Calculated properties

Calculations on the reaction SiH3* → SiH2* + H* (further dissociation; following SiH3(NiPr2) → SiH3* + NiPr2*; the grafted Si is bonded to one O of the surface) on monoclinic HfO2(-111), bare (periodic cell with a 1.31 nm² cross section) with HSE06-D3(BJ)//r²SCAN+rVV10 (remark: not checked against measurements) yield an activation energy of 0.74 eV and an activation energy of the backward reaction of 0.10 eV.
Calculations on a 6-atom Ag cluster on α-cristobalite SiO2(101) with 2.4 OSiMe3 and 2.4 OH per nm² (lowest form found, unreacted with the surface) with HSE06+D3(BJ)//r²SCAN+rVV10 (remark: the same calculation in r2SCAN+rVV10 missed its lab check; an atom lies within the surface; may include a change of the surface itself; includes the cost of raising sunken adatoms to the surface) yield an Eb/n relative to isolated adatoms (positive = attractive) of 1.15 eV.